With B2GP-PLYP-D3(BJ)//ωB97X-D3(BJ), we obtain for the gas-phase dissociative ionization e⁻ + thiophene → C4H3S (SMILES [c]1ccsc1) + H⁺ + 2 e⁻ (remark: not checked against measurements) a thermodynamic energy threshold E_thr at 0 K of 18.47 eV.
Calculations on a Zn atom (bonded to 4 O; 3.18 Å from the defect) at interstitial H (charge -1; as H on metal; nearest metals Zn at 1.7 Å, In at 1.9 Å, Ga at 2.4 Å, Zn at 3.2 Å and In at 3.3 Å) in amorphous In-Ga-Zn oxide (In:Ga:Zn = 3:1:2) with HSE06 on r2SCAN geometries (remark: such values missed their lab check; a learned potential made the glass; usually not the lowest form at this charge) yield a C_Q(⁶⁷Zn) of 25.1 MHz.